Calculated properties

Crystal & Symmetry & Case & Theory & Remark & Result \\
\hline
CdZn$_{2}$Te$_{3}$ & I$\bar{4}$m2, no. 119 & - & PBE & - & volume per atom 31.7 Å^3/atom \\
Ti$_{3}$VNi$_{2}$ & Fd$\bar{3}$m, no. 227 & - & PBE & - & formation energy from the elements -0.24 eV/atom \\
GeSi$_{2}$ & P3m1, no. 156 & - & PW91 & - & m$_{h}$* (harmonic average over directions) 0.163 m_e \\
tungsten mononitride & P6$_{3}$mc, no. 186 & - & TPSS & doubtful: it includes the strain energy of another functional's geometry & structural energy difference relative to the I4/mmm form 6.58 meV per atom \\
ordered In$_{0.75}$Ga$_{0.25}$P$_{0.5}$As$_{0.5}$ & Cm, no. 8 & uniaxial [010] strain of -1% & PBEsol & - & volume per atom 25.2 Å^3/atom \\
cubic perovskite BaNbO$_{3}$ & Pm$\bar{3}$m, no. 221 & (001)-plane biaxial strain: -3% & PBEsol & - & DOS within ~0.2 eV of E$_{F}$ 0.230 states/eV per atom; strain energy 33.88 meV per atom; average in-plane normal stress (+ tensile, − compressive) -14.17 GPa \\
Li$_{6}$MgF$_{8}$ & Fm$\bar{3}$m, no. 225 & - & PBEsol & - & formation energy from the elements -3.04 eV/atom \\
ordered Sc$_{0.5}$In$_{0.25}$Al$_{0.25}$N & P4/mmm, no. 123 & uniaxial [001] strain of -1.5% & PBEsol & - & mean transverse strain ε$_{trans}$ 0.389 % \\